Relaxed structures from a DFT study of CHCHCHCH adsorbed on Hf/N-terminated HfN(100)

They can include metastable forms and reference structures, such as a clean host or a free molecule. Learned potentials proposed many of the starting structures, and made any amorphous part.

A slab (C4H4Hf40N40), relaxed in rev-vdW-DF2 with the first 40 atoms held:
88
Lattice="10.1277 0 0 0 10.1277 0 0 0 25" pbc="T T F"
N 0.01 0 6
Hf 5.074 0 6
N 3.048 1.013 6
Hf 8.112 1.013 6
Hf 1.023 2.026 6
N 6.087 2.026 6
Hf 4.061 3.038 6
N 9.125 3.038 6
N 2.035 4.051 6
Hf 7.099 4.051 6
Hf 0.01 5.064 6
N 5.074 5.064 6
Hf 3.048 6.077 6
N 8.112 6.077 6
N 1.023 7.089 6
Hf 6.087 7.089 6
N 4.061 8.102 6
Hf 9.125 8.102 6
Hf 2.035 9.115 6
N 7.099 9.115 6
Hf 0.01 0 8.265
N 5.074 0 8.265
Hf 3.048 1.013 8.265
N 8.112 1.013 8.265
N 1.023 2.026 8.265
Hf 6.087 2.026 8.265
N 4.061 3.038 8.265
Hf 9.125 3.038 8.265
Hf 2.035 4.051 8.265
N 7.099 4.051 8.265
N 0.01 5.064 8.265
Hf 5.074 5.064 8.265
N 3.048 6.077 8.265
Hf 8.112 6.077 8.265
Hf 1.023 7.089 8.265
N 6.087 7.089 8.265
Hf 4.061 8.102 8.265
N 9.125 8.102 8.265
N 2.035 9.115 8.265
Hf 7.099 9.115 8.265
Hf 5.107 0.01 10.534
Hf 8.095 1.008 10.492
Hf 0.982 2.013 10.547
Hf 4.073 3.027 10.529
Hf 7.104 4.013 10.51
Hf 0.005 5.038 10.522
Hf 3.049 6.079 10.53
Hf 6.087 7.117 10.523
Hf 9.117 8.137 10.51
Hf 2.03 9.124 10.536
N 3.049 1.013 10.585
N 6.08 2.027 10.603
N 9.119 3.035 10.607
N 2.033 4.04 10.563
N 5.086 5.064 10.552
N 8.109 6.076 10.564
N 1.009 7.086 10.559
N 4.062 8.119 10.56
N 7.102 9.113 10.601
N 0.011 10.126 10.609
N 8.101 1.007 12.606
Hf 3.042 1.013 12.729
Hf 2.025 4.061 12.709
N 7.059 4.142 12.696
Hf 5.047 5.072 12.69
Hf 8.109 6.076 12.693
Hf 1.043 7.084 12.697
N 9.153 8.008 12.698
Hf 4.063 8.087 12.708
N 1.046 2.029 12.819
N 4.067 3.03 12.847
N 10.113 5.042 12.846
N 6.1 7.105 12.84
N 5.085 0.007 12.85
Hf 9.069 2.992 12.89
N 3.045 6.076 12.87
N 2.016 9.122 12.859
Hf 10.069 10.12 12.896
Hf 6.15 2.041 12.957
Hf 7.156 9.151 12.955
C 7.457 2.512 14.764
C 8.485 9.548 14.765
H 7.306 3.534 15.164
H 8.973 8.639 15.166
C 9.074 0.57 15.323
C 8.618 1.944 15.322
H 9.929 0.423 16.005
H 9.216 2.574 16.001

A slab (C4H4Hf40N40), relaxed in rev-vdW-DF2 with the first 40 atoms held:
88
Lattice="10.1277 0 0 0 10.1277 0 0 0 25" pbc="T T F"
N 0.01 0 6
Hf 5.074 0 6
N 3.048 1.013 6
Hf 8.112 1.013 6
Hf 1.023 2.026 6
N 6.087 2.026 6
Hf 4.061 3.038 6
N 9.125 3.038 6
N 2.035 4.051 6
Hf 7.099 4.051 6
Hf 0.01 5.064 6
N 5.074 5.064 6
Hf 3.048 6.077 6
N 8.112 6.077 6
N 1.023 7.089 6
Hf 6.087 7.089 6
N 4.061 8.102 6
Hf 9.125 8.102 6
Hf 2.035 9.115 6
N 7.099 9.115 6
Hf 0.01 0 8.265
N 5.074 0 8.265
Hf 3.048 1.013 8.265
N 8.112 1.013 8.265
N 1.023 2.026 8.265
Hf 6.087 2.026 8.265
N 4.061 3.038 8.265
Hf 9.125 3.038 8.265
Hf 2.035 4.051 8.265
N 7.099 4.051 8.265
N 0.01 5.064 8.265
Hf 5.074 5.064 8.265
N 3.048 6.077 8.265
Hf 8.112 6.077 8.265
Hf 1.023 7.089 8.265
N 6.087 7.089 8.265
Hf 4.061 8.102 8.265
N 9.125 8.102 8.265
N 2.035 9.115 8.265
Hf 7.099 9.115 8.265
Hf 5.048 0.013 10.525
Hf 8.138 0.999 10.525
Hf 1.036 1.987 10.526
Hf 4.046 3.016 10.524
Hf 7.096 4.05 10.53
Hf 0.009 5.059 10.532
Hf 3.05 6.081 10.531
Hf 6.09 7.09 10.53
Hf 9.14 8.124 10.524
Hf 2.023 9.153 10.526
N 3.048 1.014 10.565
N 6.092 2.02 10.562
N 9.134 3.03 10.567
N 2.032 4.043 10.568
N 5.068 5.057 10.555
N 8.118 6.083 10.555
N 1.027 7.097 10.568
N 4.053 8.109 10.566
N 7.095 9.12 10.562
N 0.011 10.126 10.565
Hf 6.088 2.032 12.704
Hf 9.121 3.043 12.715
Hf 2.038 4.058 12.716
Hf 5.078 5.07 12.707
Hf 8.109 6.069 12.707
Hf 1.022 7.08 12.716
Hf 4.065 8.095 12.714
Hf 7.099 9.108 12.704
N 8.104 1.013 12.813
N 1.022 2.033 12.79
N 4.065 3.043 12.816
N 9.121 8.096 12.818
N 2.036 9.107 12.792
N 5.082 10.126 12.814
N 7.095 4.046 12.858
N 0.009 5.059 12.857
N 3.049 6.08 12.857
N 6.091 7.093 12.858
Hf 0.017 0.001 12.973
Hf 3.042 1.011 12.973
C 10.11 0.017 15.212
C 3.069 1.02 15.212
H 4.058 1.344 15.598
H 9.117 9.835 15.599
C 0.829 0.298 16.246
C 2.22 0.745 16.247
H 0.442 0.185 17.271
H 2.603 0.871 17.272

A slab (C4H4Hf40N40), relaxed in rev-vdW-DF2 with the first 40 atoms held:
88
Lattice="10.1277 0 0 0 10.1277 0 0 0 25" pbc="T T F"
N 0.01 0 6
Hf 5.074 0 6
N 3.048 1.013 6
Hf 8.112 1.013 6
Hf 1.023 2.026 6
N 6.087 2.026 6
Hf 4.061 3.038 6
N 9.125 3.038 6
N 2.035 4.051 6
Hf 7.099 4.051 6
Hf 0.01 5.064 6
N 5.074 5.064 6
Hf 3.048 6.077 6
N 8.112 6.077 6
N 1.023 7.089 6
Hf 6.087 7.089 6
N 4.061 8.102 6
Hf 9.125 8.102 6
Hf 2.035 9.115 6
N 7.099 9.115 6
Hf 0.01 0 8.265
N 5.074 0 8.265
Hf 3.048 1.013 8.265
N 8.112 1.013 8.265
N 1.023 2.026 8.265
Hf 6.087 2.026 8.265
N 4.061 3.038 8.265
Hf 9.125 3.038 8.265
Hf 2.035 4.051 8.265
N 7.099 4.051 8.265
N 0.01 5.064 8.265
Hf 5.074 5.064 8.265
N 3.048 6.077 8.265
Hf 8.112 6.077 8.265
Hf 1.023 7.089 8.265
N 6.087 7.089 8.265
Hf 4.061 8.102 8.265
N 9.125 8.102 8.265
N 2.035 9.115 8.265
Hf 7.099 9.115 8.265
Hf 8.124 1.013 10.523
Hf 1.014 2.009 10.519
Hf 4.07 3.047 10.52
Hf 7.111 4.042 10.53
Hf 0.03 5.104 10.536
Hf 3.016 6.12 10.525
Hf 6.074 7.095 10.517
Hf 9.177 8.097 10.524
Hf 2.019 9.085 10.492
Hf 5.054 10.119 10.514
N 3.046 1.022 10.591
N 6.082 2.005 10.55
N 9.143 3.048 10.574
N 2.039 4.051 10.586
N 5.066 5.078 10.563
N 8.114 6.083 10.583
N 1.023 7.088 10.575
N 4.056 8.101 10.609
N 7.106 9.12 10.578
N 0.007 10.122 10.61
N 2.062 9.169 12.61
Hf 6.085 2.042 12.7
Hf 9.109 3.025 12.719
Hf 2.034 4.07 12.724
Hf 5.094 5.047 12.7
N 3.073 6.005 12.712
Hf 8.137 6.074 12.721
N 9.044 8.073 12.716
Hf 7.088 9.128 12.707
N 5.079 0.007 12.827
Hf 3.054 1.021 12.755
N 8.126 1.003 12.844
N 1.022 2.047 12.827
N 0.029 5.103 12.84
N 6.081 7.099 12.824
N 4.058 3.051 12.856
N 7.116 4.06 12.871
Hf 4.024 8.127 12.895
Hf 0.053 10.119 12.896
Hf 1.109 7.264 13.284
C 2.814 7.662 14.811
C 0.398 8.861 14.81
H 3.617 6.971 15.155
H 9.49 9.082 15.153
C 2.712 8.896 15.513
C 1.442 9.528 15.511
H 1.268 0.246 16.19
H 3.49 9.269 16.193
